DFT results

YBiCu2O2S2 [P4mm] by r2SCAN meta-GGA => Bader volume averaged over Y sites 13.2 Å³, Bader volume averaged over Bi sites 18.3 Å³, Bader volume averaged over Cu sites 12.2 Å³, Bader volume averaged over O sites 12.2 Å³, Bader volume averaged over S sites 22.1 Å³
SrNiZn₃ [#63] by r2SCAN meta-GGA => calculated E_gap 0.00 eV
PbMn2Br6 [C2/m] by r2SCAN+U+rVV10 => in-plane conduction-band effective mass 1.1 m₀, electron density-of-states effective mass 2.2 m₀, CB effective density of states at 300 K 7.9e+19 cm⁻³, gap to the next-higher conduction band in the same spin channel 0.00 eV, mh* 1.5 m₀, in-plane hole effective mass 1.8 m₀
MoBi₂S [#12] by r2SCAN+rVV10 => average QTAIM charge of Mo 0.85 e, average QTAIM charge of Bi -0.02 e, average QTAIM charge of S -0.81 e
ScPtZn₂ [#225] by r2SCAN meta-GGA => intensity reflection coefficient at 450 nm 41 %, intensity reflection coefficient at 550 nm 57 %, intensity reflection coefficient at 633 nm 54 %, intensity reflection coefficient at 650 nm 52 %
NiRhGe [#62] by r2SCAN meta-GGA => Bader volume averaged over Ni sites 10.8 Å³, Bader volume averaged over Rh sites 15.5 Å³, Bader volume averaged over Ge sites 12.1 Å³
LiMg₂ReH₆ [#166] by r2SCAN shifted to the HSE06 gap => direct optical absorption onset E_onset at 1 μm⁻¹ 3.10 eV, calculated absorption onset energy minus bandgap 0.03 eV, direct optical absorption onset E_onset at 10 μm⁻¹ 3.12 eV, direct optical absorption coefficient α at λ = 589 nm 0.00 per μm, photovoltaic efficiency limit of a 0.5 μm film from direct optical transitions 3.4 %
ScZrCo [#8] by r2SCAN meta-GGA => average QTAIM charge of Sc 1.31 e, average QTAIM charge of Zr 0.75 e, average QTAIM charge of Co -2.06 e
CrAu₁₄Sn [#38] by r2SCAN meta-GGA => absolute local spin moment on Cr including SOC 3.84 Bohr magnetons
CaZrRh₂ [#123] by r2SCAN meta-GGA => size of the Zr NMR quadrupolar coupling CQ 5.56 MHz, highest-frequency Zr NQR line 1.67 MHz, electric field gradient Vzz at Rh -0.88 ×10²¹ V/m², Rh quadrupolar asymmetry parameter ηQ 0.00
La12Co5Pt [C2/m] by r2SCAN+rVV10 => average QTAIM charge of La 0.80 e, average QTAIM charge of Co -1.54 e, average QTAIM charge of Pt -1.88 e
InGaBi [#107] by r2SCAN+rVV10 => L* 93, colour parameter a* -1, colour coordinate b* -2, chroma (C*ab) 2
C₈H₁₈N₂NiS₂ [#7] by r2SCAN+rVV10 => electron density-of-states effective mass 11 m₀, CB effective density of states at 300 K 9e+20 cm⁻³, gap to the next-higher conduction band 0.00 eV, mh* 31 m₀, hole DOS effective mass 21 m₀, effective DOS Nv (T = 300 K) 2.4e+21 cm⁻³
Mn₂Pd₈Pt [#12] by r2SCAN meta-GGA => manganese 3d density of states at the Fermi energy per eV per manganese atom 0.18, palladium 4d density of states at the Fermi energy per eV per palladium atom 0.93, platinum 5d density of states at the Fermi energy per eV per platinum atom 1.54
Sr₃Mg₇Ag₂ [#166] by r2SCAN meta-GGA => atomic volume 27.9 Å³/atom
CsSrBi [#129] by HSE06 hybrid DFT => calculated lowest direct bandgap 1.46 eV, calculated energy gap including spin-orbit interaction 1.01 eV, calculated lowest direct bandgap including spin-orbit interaction 1.01 eV
YSc3Hf2N6 [C2/m] by r2SCAN meta-GGA => resistivity–mean free path product along the worst axis 16.0 ×10⁻¹⁶ Ω m²
K₃InAs₂ [#72] by r2SCAN+rVV10 => number of electrons in occupied 3p states per K atom 6.0, centroid of the occupied K 3p PDOS (E_VBM = 0) -14.52 eV, number of electrons in occupied 5s states per In atom 1.1, centroid of the occupied In 5s PDOS (E_VBM = 0) -5.21 eV, number of electrons in occupied 5p states per In atom 1.8, number of electrons in occupied 4s states per As atom 1.7
Ti2Fe2RuIrAl2 [P-4m2] by r2SCAN meta-GGA => minimum titanium–iron bond distance d_min 2.55 Å, minimum titanium–ruthenium bond distance d_min 2.55 Å, minimum iron–aluminum bond distance d_min 2.57 Å, minimum iridium–aluminum bond distance d_min 2.59 Å
CaLaBiFeO6 [Pc] by r2SCAN+U => bulk modulus 148 GPa
Ag₂Pu₂O₇ [#12] by r2SCAN+U => number of electrons in occupied 4d states per Ag atom 9.8, centroid of the occupied Ag 4d PDOS (E_VBM = 0) -1.53 eV, number of electrons in occupied 6d states per Pu atom 1.5, centroid of the occupied Pu 6d PDOS (E_VBM = 0) -4.21 eV, number of electrons in occupied 5f states per Pu atom 4.8, centroid of the occupied Pu 5f PDOS (E_VBM = 0) -1.87 eV
Sc₂CoRu₅B₂ [#127] by r2SCAN meta-GGA => magnetic moment 0.00 Bohr magnetons per atom
LaPt3Si [P4mm] by r2SCAN meta-GGA => calculated energy gap including spin-orbit interaction 0.00 eV; vs lab value: band gap = 0 eV (a metal, no gap)
YPtZn3 [P21/m] by r2SCAN meta-GGA => atomic volume 17.4 Å³/atom